Computed values

Task: estimate the ωB97M-V/C-PCM//B3LYP-D4 result for Si-Si bond cleavage in the anion Si(OH)3-SiH2BH3⁻ by HF2⁻ in aqueous solution (B-doped Si cluster model) (3 further explicit waters, etchant at 1 mol/L, associative path) (remark: this method missed its lab check; the change with temperature is unreliable; continuum solvation is poor at so high a charge).
Answer: log10 of the per-bond transition state theory rate in s⁻¹ at 80 °C in 1 M etchant -6.9

Q: What does LC-ωPBE-D3(BJ)/SMD//B3LYP-D4 give for the Ge-Ge bond oxidation of GeH(OH)2-GeH3 (germanium cluster model) by H2O2 with HCl in aqueous solution (3 further explicit waters, etchant at 1 mol/L, its parts already together, multistep oxidation) (remark: this method missed its lab check; the change with temperature is unreliable; B3LYP-D4 and ωB97M-V disagree, so the saddle may be misplaced; ωB97M-V's barriers for Ge and SiGe are far above those from measured etch rates)?
A: The log10(k_Eyring/s⁻¹) per bond at 80 °C with 1 mol/L pre-associated etchant is -13.6.

Task: estimate the ωB97M-V/C-PCM//B3LYP-D4 result for aqueous-phase Ge-O bond scission by HF in the SiGe oxide model cluster Ge(OH)3-OSiH3 (no further explicit waters, etchant at 1 mol/L, associative path) (remark: this method missed its lab check; the change with temperature is unreliable).
Answer: log10 of the per-bond transition state theory rate in s⁻¹ at 80 °C in 1 M etchant 1.0

Q: What does r2SCAN-D4/SMD//B3LYP-D4 give for H3O⁺-assisted hydrolysis of Ti(OH)3–OTi(OH)3 (a cluster mimicking TiO2) at the Ti–O bond in water (1 further explicit water, etchant at 1 mol/L, hydrolysis) (remark: this method missed its lab check; the change with temperature is unreliable; the metal has fewer neighbors than in many solids, so may react far more easily than its film; the metal may hold too few waters; with so few waters the barrier may be far off; ωB97M-V's barriers on metals are below measured ones; forms with a further bridge, which can be much lower, were left out)?
A: The log10 of the per-bond transition state theory rate in s⁻¹ at 80 °C in 1 M etchant is 4.0 and the log10 of the per-bond transition state theory rate in s⁻¹ at 160 °C in 1 M etchant is 5.4.

Task: estimate the DLPNO-CCSD(T)/CBS//B3LYP-D4 plus ωB97M-V/SMD solvation result for the Al-N bond-breaking step in wet etching of AlN (modeled by the Al(OH)2(H2O)-NH2 cluster) by liquid water (3 further explicit waters, in pure water, hydrolysis) (remark: this method missed its lab check; the change with temperature is unreliable; the metal has fewer neighbors than in many solids, so may react far more easily than its film; the metal may hold too few waters; ωB97M-V's barriers on metals are below measured ones).
Answer: log₁₀(k_TST/s⁻¹) per bond (pure H₂O, 80 °C) 5.7 and log₁₀(k_TST/s⁻¹) per bond (pure H₂O, 160 °C) 5.6

Task: estimate the r2SCAN-D4/SMD//B3LYP-D4 result for the aqueous cleavage of the Si-O bond of SiF-O at a corner of the cube Si8O12, whose other corners bear H (a cluster model of SiO2) by OH⁻ (3 further explicit waters, etchant at 1 mol/L, associative path) (remark: this method missed its lab check; the change with temperature is unreliable).
Answer: log10 of the per-bond transition state theory rate in s⁻¹ at 80 °C in 1 M etchant 3.9

Q: What does PBE0-D3(BJ)/SMD//B3LYP-D4 give for H3O⁺-assisted hydrolysis of In(OH)2(H2O)–AsH2 (a cluster mimicking InAs) at the In–As bond in water (6 further explicit waters, etchant at 1 mol/L, hydrolysis) (remark: this method missed its lab check; the change with temperature is unreliable; the metal has fewer neighbors than in many solids, so may react far more easily than its film; the metal may hold too few waters; ωB97M-V's barriers on metals are below measured ones)?
A: The log10 of the per-bond transition state theory rate in s⁻¹ at 80 °C in 1 M etchant is 0.4 and the log10 of the per-bond transition state theory rate in s⁻¹ at 160 °C in 1 M etchant is 2.6.

Q: What does ωB97M-V/C-PCM//B3LYP-D4 give for Ge–Ge bond oxidation by H2O2 in water (GeH(GeH3)(SiH3)-GeH3 cluster model of SiGe) (3 further explicit waters, etchant at 1 mol/L, one-step oxidation) (remark: this method missed its lab check; the change with temperature is unreliable; ωB97M-V's barriers for Ge and SiGe are far above those from measured etch rates)?
A: The log10 of the per-bond transition state theory rate in s⁻¹ at 80 °C in 1 M etchant is -14.6.

Task: estimate the ωB97M-V/C-PCM//B3LYP-D4 result for Si–Si bond scission by OH⁻ in water for the silicon model cluster SiH2(SiH3)–SiH3 (4 further explicit waters, etchant at 1 mol/L, associative path) (remark: this method missed its lab check; the change with temperature is unreliable).
Answer: log10 of the per-bond transition state theory rate in s⁻¹ at 80 °C in 1 M etchant 4.3

Task: estimate the LC-ωPBE-D3(BJ)/SMD//B3LYP-D4 result for the hydrolytic cleavage in water of the silicon–chlorine bond on a halogen-etched silicon surface modeled as a Si(SiH3)3–Cl cluster (4 further explicit waters, in pure water, associative path) (remark: this method missed its lab check; the change with temperature is unreliable).
Answer: log₁₀(k_TST/s⁻¹) per bond (pure H₂O, 80 °C) 6.8 and log₁₀(k_TST/s⁻¹) per bond (pure H₂O, 160 °C) 6.3

Task: estimate the ωB97M-V/C-PCM//B3LYP-D4 result for Si-C bond breaking by OH⁻ in the water-solvated Si(OH)3-CH3 cluster model of a low-permittivity organosilicate (no further explicit waters, etchant at 1 mol/L, associative path) (remark: this method missed its lab check; the change with temperature is unreliable; B3LYP-D4 and ωB97M-V disagree, so the saddle may be misplaced; with so few waters the barrier may be far off).
Answer: log10 of the per-bond transition state theory rate in s⁻¹ at 80 °C in 1 M etchant -2.0

Q: What does LC-ωPBE-D3(BJ)/SMD//B3LYP-D4 give for the H2PO4⁻-induced splitting of the Si–N bond of the water-solvated silicon nitride cluster Si(NHSiH3)(NH2)2-NHSiH3 (3 further explicit waters, etchant at 1 mol/L, associative path) (remark: this method missed its lab check; the change with temperature is unreliable; ωB97M-V's Si-N barriers are far below those from measured etch rates)?
A: The log10 of the per-bond transition state theory rate in s⁻¹ at 80 °C in 1 M etchant is 7.2 and the log10 of the per-bond transition state theory rate in s⁻¹ at 160 °C in 1 M etchant is 6.3.

Q: What does ωB97M-V/C-PCM//B3LYP-D4 give for the aqueous oxidation of the Si-Si bond of Si(OH)3-SiH2CH3 (a cluster model of carbon-doped silicon) by HO2⁻ (3 further explicit waters, etchant at 1 mol/L, multistep oxidation) (remark: this method missed its lab check; the change with temperature is unreliable)?
A: The log10 of the per-bond transition state theory rate in s⁻¹ at 80 °C in 1 M etchant is 7.1.

Q: What does ωB97M-V/C-PCM//B3LYP-D4 give for the aqueous cleavage of the Ti-N bond of Ti(OH)3-NHTi(OH)3 (a cluster model of the oxidised surface of a nitride of Ti) by HCl (3 further explicit waters, etchant at 1 mol/L, its parts already together, a path on which the metal first binds the new group) (remark: this method missed its lab check; the change with temperature is unreliable; rough, as its top isn't a saddle; the metal has fewer neighbors than in many solids, so may react far more easily than its film; the metal may hold too few waters; ωB97M-V's barriers on metals are below measured ones; forms with a further bridge, which can be much lower, were left out)?
A: The log10(k_Eyring/s⁻¹) per bond at 80 °C with 1 mol/L pre-associated etchant is 9.2.

Task: estimate the r2SCAN-D4/SMD//B3LYP-D4 result for the cleavage of the Si–O bond in the Ti silicate model cluster Si(OH)3-OTi(OH)3 by aqueous HF (3 further explicit waters, etchant at 1 mol/L, associative path) (remark: this method missed its lab check; the change with temperature is unreliable; the metal has fewer neighbors than in many solids, so may react far more easily than its film; the metal may hold too few waters; forms with a further bridge, which can be much lower, were left out).
Answer: log10 of the per-bond transition state theory rate in s⁻¹ at 80 °C in 1 M etchant 6.7

Task: estimate the PBE0-D3(BJ)/SMD//B3LYP-D4 result for Si(SiH3)3-H + HF (Si-H cleavage in water, Si cluster model) (2 further explicit waters, etchant at 1 mol/L, associative path) (remark: this method missed its lab check; the change with temperature is unreliable).
Answer: log10 of the per-bond transition state theory rate in s⁻¹ at 80 °C in 1 M etchant -7.0